First-principles data

PbSi$_3$Ge$_4$ in R3m by PET-MAD-S 1.6 (machine-learned potential) -> energy of formation 0.14 eV per atom